compound	symmetry	functional	remark	result
InB₃P₄	Cm	WC	doubtful: it includes the strain energy of another functional's geometry	heat of formation 0.12 eV per atom
TiWO₅	Cm	PET-OMat-S (machine-learned potential)	-	lowest zone-centre optic mode frequency (negative when imaginary) 81.72 cm-1